Task: estimate the r²SCAN result for IrNi6 in C2/m.
Answer: formation energy per atom 0.00 eV per atom

Task: estimate the r²SCAN result for BaCr5Fe3 in P-3m1.
Answer: maximum local magnetic moment 2.95 μ_B, μ0M 0.00 T and modulus of the electron spin polarization P(EF) 0.00 %

Task: estimate the r²SCAN result for Nb3CrSb8 in Pm.
Answer: formation energy per atom -0.20 eV per atom

Q: What does r²SCAN give for a (001) slab of CaO4Sc2 in Pnma?
A: The surface formation energy is 1.20 J m⁻².

Task: estimate the r2SCAN+U result for ReO3-type F3Fe in Pm-3m.
Answer: maximum local magnetic moment 4.08 μ_B, μ0M 0.00 T and energetic preference for ferromagnetism over the lowest-lying alternative ordering -175 meV per magnetic atom
Experimentally, F3Fe (R-3c) has a saturation magnetisation of 0.004 T (300 K, weak net moment of antiferromagnet). Experimentally, F3Fe (pyrochlore, Fd-3m) has an ordered moment of 3.32 μB (for Fe, neutron diffraction).

Task: estimate the r²SCAN result for a (111) slab of LiO2 in Cccm.
Answer: surface formation energy 0.38 J m⁻²

Q: What does r²SCAN give for a (001) slab of KMgSb in P4/nmm?
A: The surface formation energy is 0.15 J m⁻².

Q: What does r2SCAN+DMFT at 600 K with a fixed double counting give for Al4CoFe3 in I4/mmm (double counting: fixed, bands: r2scan, kelvin: 600)?
A: The proportion of states on the magnetic ions at the poorer edge of the DMFT band gap, defined as 0 if the gap is absent or set by a broad band is 0.00 %.

Task: estimate the HSE result for LiPN2 in Pca21.
Answer: calculated minimum direct energy gap 5.99 eV

Task: estimate the r²SCAN result for BMn2Tc in Pnma.
Answer: maximum local magnetic moment 2.76 μ_B, μ0M 0.00 T, modulus of the electron spin polarization P(EF) 0.00 % and energetic preference for ferromagnetism over the lowest-lying alternative ordering -264 meV per magnetic atom

Q: What does r2SCAN+rVV10 give for Bi2WO7 in P-1?
A: The magnetization M is 0.00 μ_B/atom.

Q: What does r2SCAN+rVV10 give for S3SbSc in R-3?
A: The density is 3.75 g cm⁻³, the energy above the convex hull of competing phases is 94 meV atom⁻¹ and the cohesive energy per atom is 4.42 eV per atom.

Task: estimate the r2SCAN+rVV10 result for AlSnTaO6 in P321.
Answer: calculated band gap 3.72 eV

Q: What does r²SCAN give for Ca5VP4 in P21/m?
A: The atomic volume is 24.0 Å³ per atom.

Task: estimate the r²SCAN result for Ga3N4Sc in Pmn21 (no spin).
Answer: calculated band gap 1.51 eV

Task: estimate the r2SCAN, at 300 K with vibrations result for Lu6O42Rb8SnSr6Te7 in R-3.
Answer: mean atomic volume at T = 300 K (r²SCAN, lattice vibrations included) 13.95 Å³ per atom

Q: What does r2SCAN+rVV10 give for Cu3Ga3In2P2S6 in I-43m?
A: The K0 is 82 GPa.

Task: estimate the r2SCAN+U result for Sr3MnAsF5 in R-3m.
Answer: K0 67 GPa

Task: estimate the r²SCAN result for the (100) surface of TeSeO4 in Ima2.
Answer: surface formation energy 0.41 J m⁻²

Task: estimate the r2SCAN+rVV10 result for BiIrO5Y in Pmm2 (remark: the magnetic order is undecided).
Answer: maximum local magnetic moment 0.45 μ_B, μ0M 0.05 T, modulus of the electron spin polarization P(EF) 2 % and energetic preference for ferromagnetism over the lowest-lying alternative ordering 0.0 meV per magnetic atom

Q: What does r²SCAN give for Ba2HfOS3 in C2/m?
A: The calculated band gap is 2.36 eV.

Task: estimate the r²SCAN result for CuTiNbO5 in P21.
Answer: K0 73 GPa

Task: estimate the r²SCAN result for NiPt in I41/amd.
Answer: atomic volume 13.1 Å³ per atom

Task: estimate the HSE result for Mg5STe4 in I-4.
Answer: calculated minimum direct energy gap 3.30 eV and calculated electronic band gap Eg with SOC included 3.05 eV